{"compound": "monoclinic ZrO2", "space_group": "P21/c", "system": "Ge on Zr's site next to a vacancy of O, charge -1, spin 1/2, on the O site with 3 Zr at a mean 2.09 Å, about C1 symmetry, nucleus: Ge with 2 O at 1.88 to 1.93 Å, part of the defect and with the most spin", "method": "HSE06", "e²qQ/h of ⁷³Ge [MHz]": -46.3, "EFG asymmetry parameter η": 0.46, "integrated spin magnetization in the atom's Voronoi volume [electrons]": 0.444, "integrated s spin density inside the atomic PAW sphere [electrons]": 0.078, "integrated p spin density inside the atomic PAW sphere [electrons]": 0.206, "d contribution to the site's PAW-sphere spin magnetisation [electrons]": 0.002}
{"compound": "[Co(C₂H₄NO₂)₃]⁻(aq)", "system": "octahedral, quartet, ligand bound by 3 amine N and 3 carboxyl O; ligand, in any protonation state: glycinate", "method": "B3LYP-D4/C-PCM with no outer waters", "highest harmonic frequency [1/cm]": 3564}
{"compound": "AlN (wurtzite), Mg content 8.33% and Hf content 8.33% of cation sites", "system": "(0001) film, -1% biaxial strain, Al₄₀Mg₄Hf₄N₄₈ SQS cell, homogeneous polarization switching via the h-BN-like structure", "method": "PBEsol", "remark": "not checked against measurements", "polarisation switching barrier [meV per formula unit]": 361.4, "energy difference between the reversed and initial states at fixed dopant positions [meV per formula unit]": 5.4, "P_s along c (ΔP/2) [μC/cm²]": 128.8}
{"compound": "second transition state in the aqueous cleavage of the Si-N bond of Si(OSi(OH)3)(OH)2-NHSiH3 (a cluster model of nitride with silica on it) by H2PO4⁻", "system": "3 further explicit waters, etchant at 1 mol/L, associative path; at this point: Si-N breaks", "method": "B3LYP-D4/C-PCM", "silicon–nitrogen separation along the bond to the leaving group [Å]": 2.482, "magnitude of the unstable-mode frequency [1/cm]": 142}
{"compound": "the reaction HCOOH* → COOH* + H* on Ru(0001) precovered with 2.9 tmm per nm²", "system": "1.02 nm² cell, tmm: trimethylenemethane", "method": "harmonic transition-state theory on RPBE//rev-vdW-DF2", "remark": "the barrier may be far too high, as the top wasn't joined to the reactant; no saddle, as the path falls straight to the products", "log10 of the reverse rate constant in s⁻¹ at 300 °C, per site at unit coverages": 4.4}
{"compound": "gaseous NbF4(NEtMe)", "system": "name: (ethylmethylamido)tetrafluoroniobium", "method": "ωB97M-V without VV10//ωB97X-D3(BJ)", "remark": "not checked against measurements", "mean electronic polarisability at zero frequency [Å3]": 13.1}
{"compound": "zinc-blende indium phosphide", "system": "nickel atom occupying an indium lattice site, total magnetic moment 3 μB for q = 0 and 2 μB for q = -1", "method": "DD-r²SCAN", "ΔQ (0/-1) [amu^½ Å]": 2.14, "maximum ionic displacement between the 0 and -1 charge states [Å]": 0.15}
{"compound": "3C-SiC", "space_group": "F-43m", "system": "Pt on Si's site, 3C polytype, charge -1, spin 3/2, about Td symmetry, nucleus: Pt with 4 C at 2.07 Å, part of the defect and with the most spin", "method": "DD-PBE0 on HSE06 geometries", "integrated spin magnetization in the atom's Voronoi volume [electrons]": 0.841}